Computed values

| compound | space group | method | E_f [eV atom⁻¹] | measured |
|---|---|---|---|---|
| Mg2TiGeO6 | R3 | r²SCANh | -2.79 | - |
| NaBa4CuO4(CO3)2 | I-42m | HSE06 hybrid DFT | -2.15 | - |
| Sr2MnPtO6 | Fm-3m | r2SCAN meta-GGA | -2.07 | - |
| RbCu2VSe4 | Ama2, no. 40 | DFT (PBE) | -0.72 | - |
| Sr2Mn2As2O | Pccm, no. 49 | r2SCAN meta-GGA | -1.45 | - |
| PHCl8 | Cm, no. 8 | r²SCAN+D4 | -0.65 | - |
| boron thiophosphate | I222, no. 23 | r2SCAN meta-GGA | -0.36 | - |
| HoNi2Ge2 | I4/mmm, no. 139 | r2SCAN meta-GGA | -0.71 | - |
| Rb2NiPdF6 | R-3m, no. 166 | r²SCAN+U | -2.36 | - |
| titanium(II) bromide | P-3m1, no. 164 | r²SCAN+rVV10 | -1.36 | formation enthalpy = -402 kJ/mol (298.15 K) |
| La2ScMoO6 | P21/c | r2SCAN meta-GGA | -3.31 | - |
| defect chalcopyrite zinc indium telluride | - | HSE06 hybrid DFT | -0.51 | - |
| diarsenic trioxide | Cc, no. 9 | r²SCAN+rVV10 | -1.29 | As2O3 (phase not stated): formation enthalpy = -157 kcal/mol (298 K) |
| TaCoP | Pnma, no. 62 | DFT (PBE) | -0.83 | - |
| LuMnAl | P4122 | DFT (PBE) | -0.29 | - |
| copper monobromide | P-43m, no. 215 | r²SCAN+D4 | -0.17 | CuBr (F-43m): formation enthalpy = -0.5421 eV/atom (298 K) |
| Sc2NiIr | Fm-3m, no. 225 | r2SCAN meta-GGA | -0.83 | - |
| zinc metaborate | C2, no. 5 | HSE06 hybrid DFT | -2.19 | - |
| SrCu2Si2 | I4/mmm | DFT (PBE) | -0.36 | - |
| YNiGa2 | Cmcm, no. 63 | r2SCAN meta-GGA | -0.69 | - |
| NaLiTa2O6 | R3, no. 146 | r2SCAN meta-GGA | -2.90 | - |
| BaPb3I8 | R-3m, no. 166 | r²SCAN+rVV10 | -1.03 | - |
| Li2LuScO4 | I-4m2 | PBE0 | -3.08 | - |
| Fe3(OH)Cl5 | Cm, no. 8 | r²SCAN+rVV10 | -1.17 | - |
| CoTiAs2O6 | P21/c, no. 14 | r²SCAN+U | -1.81 | - |
| MgMnFeAs2 | P-4m2, no. 115 | r2SCAN meta-GGA | -0.36 | - |
| Zr3Fe2H9 | P2/m, no. 10 | r2SCAN meta-GGA | -0.31 | - |
| Lu2O2IBr | P21/m, no. 11 | HSEsol | -2.99 | - |
| BaLaCoO4 | P4/nmm, no. 129 | r2SCAN meta-GGA | -2.64 | - |
| CdHfO3 | Pnma | r2SCAN meta-GGA | -2.77 | - |
| Na2CdSe2 | Pnma, no. 62 | r²SCAN+rVV10 | -1.07 | - |
| LiGd6ZnAl2 | Cmm2, no. 35 | DFT (PBE) | -0.20 | - |